First-principles data

## LaGaSb2 (space group C222_1)
r2SCAN+rVV10 results
E_form: -0.83 eV per atom

## Ti15WO32 (space group Fmmm), spin-unpolarized
r2SCANh results
E_form: -3.26 eV per atom

## TlZnScSe3 (space group P6_3mc)
HSE results
E_form: -1.21 eV per atom

## PbVO3 (space group P4mm)
r²SCAN results
E_form: -2.14 eV per atom